1. α-Al₂O₃(0001), hydroxylated, 15.3 bridging OH groups/nm², reaction O-AlMe(OiPr)* → O-AlHMe* + Me2C=O (β-hydride elimination; following O-H* + AlMe2(OiPr) → O-AlMe(OiPr)* + CH4; the grafted Al is bonded to one O and one OH of the surface), 1.37 nm² cell: ωB97M-V//r2SCAN+rVV10 (remark: not checked against measurements; a lower path may exist) activation energy 2.40 eV, reverse barrier from the adsorbed products 0.55 eV, energetic span of the reaction path, desorption included (largest rise from any state to a later one) 2.53 eV
2. cubic boron monoarsenide, molybdenum atom occupying a boron lattice site (Mo_{B}): HSE06 emission bandwidth at 300 K for electron capture by a center of charge +1 0.18 eV
3. gaseous GaMe(OSiH3), name: methyl(siloxo)gallium: ωB97M-V//ωB97X-D3(BJ) (remark: not checked against measurements) vertical ionization energy 7.87 eV, ionization energy (adiabatic) 6.62 eV, vertical EA 1.25 eV, adiabatic electron affinity 1.74 eV, anion VDE 2.09 eV
4. reaction C₂H₅* + O* → C₂H₄* + OH* on the Rh(111) surface: rev-vdW-DF2 (remark: not checked against measurements) ΔE_rxn (species adsorbed separately) -0.08 eV
5. lone chromium adatom on suspended monolayer 1H-WSe₂ with one W and three of its coordinating Se atoms missing, cut from the upper surface, where it lands from above: r2SCAN+rVV10 Bader charge on the Cr atom 0.86 e, atomic moment of chromium by Hirshfeld analysis 3.02 Bohr magnetons, total spin moment M_tot 2 Bohr magnetons, minimum Cr–Se distance 2.42 Å, minimum Cr–W distance 2.89 Å
6. InGaZnO₄ quenched into the amorphous state at 3 K ps⁻¹, In atom (with a share of the trapped electrons; neighbours O at 2.07, 2.14, 2.20, 2.28 and 2.43 Å; nearest metal In at 2.85 Å; 1.89 Å from the defect) at an O vacancy holding one H (charge -1; as H on metal; the missing O was bonded to 3 In; nearest metals In at 1.9 Å, In at 1.9 Å, In at 2.0 Å, Zn at 2.9 Å and Ga at 3.5 Å): HSE06 ΔSCF on r2SCAN geometries (remark: not checked against measurements; a learned potential made the glass; metals trap two of the electrons, and in HSE06 such forms are almost never as stable as charge +1; includes a lasting rearrangement of the glass; without the cell's charged background, about 0.2 eV higher per unit of positive charge) ΔBE(In 3d) relative to the In mean in the defect-free film -0.55 eV
7. reaction TaHCp2* → TaH(Cp)* + (Cp)* on Si-terminated TaSi2(10-12): harmonic transition-state theory on optB88-vdW//rev-vdW-DF2 (remark: the same calculation in rev-vdW-DF2 missed its lab check on barriers; the barrier may be far too high, as the path may not begin at the reactant's lowest pose) 200 °C forward rate constant, log10(k/s⁻¹) 2.4, 300 °C forward rate constant, log10(k/s⁻¹) 4.2, 400 °C forward rate constant, log10(k/s⁻¹) 5.5, log10 of the site-normalized backward rate constant in s⁻¹ at unit coverages, 300 °C -4.1
8. H-covered Si(001)-2×1, reaction Si2H6(g) + H* → SiH3* + SiH4(g) (exchange with a surface group; the molecule's Si atom gives one of its own H atoms to the leaving group, and takes the surface's) at a surface Si atom, 2.36 nm² cell: ωB97M-V//r2SCAN+rVV10 (remark: not checked against measurements) adsorption energy before reaction (negative if bound) -0.49 eV, energy of the separated products relative to the separated reactants -0.33 eV, product-complex energy relative to the separated reactants (products adsorbed, not yet desorbed) -0.53 eV, energy cost of desorbing the gaseous product from the surface 0.20 eV